At the HSE06 level, Ba5SrO6 [C2/m] shows a calculated minimum direct energy gap of 3.48 eV.